Crystal & Space group & System & Theory & Result \\
\hline
rhombohedral LaAgO$_{2}$ & R$\bar{3}$m & - & HSE06 & ΔH$_{f}$ -2.27 eV atom⁻¹ \\
monoclinic Y$_{4}$N$_{2}$Te$_{2}$S & C2/m & - & HSE06 & calculated VBM–CBM gap 1.55 eV \\
hexagonal PaPt$_{3}$ & P6$_{3}$/mmc & (10$\bar{1}$3) slab & r2SCAN & work function 4.53 eV \\
CaBeSi2N4 & I-4 & (100) surface & r2SCAN & ionisation energy 3.49 eV \\